Computed values

[RPBE//r²SCAN+rVV10] otherwise hydrogen-terminated Si(001) 2x1 surface, reaction SiH2CH3* → SiH* + CH4(g) (elimination from an adsorbed fragment; the group's CH3 leaves with one of its own H atoms) at the two atoms of one dimer (Si-SiH2CH3 and Si-H), 2.36 nm² slab cell (remark: not checked against measurements): energy barrier = 2.67 eV, Ea,rev (from adsorbed products) = 1.07 eV
[optB88-vdW//r²SCAN+rVV10] amorphous SiO2 with 4.1 OH per nm², reaction CHO2* + H2O → HCOOH + OH* at a full inhibitor layer of HCOOH (bound by HCOOH + OH* → CHO2* + H2O; 4.1 per nm²), 1.45 nm² cell (remark: r2SCAN+rVV10 missed its lab check on layers' densities and losses; one patch of a glass that a learned potential made; the reference surface relaxed to a lower form; the slab has a lower form): activation barrier relative to the adsorbed state = 0.39 eV, ΔETS (vs. separated reactants) = -0.19 eV, energy of the adsorbed products relative to the separated reactants = -0.77 eV, ΔE, separated reactants → separated products = -0.20 eV, by-product desorption energy = 0.56 eV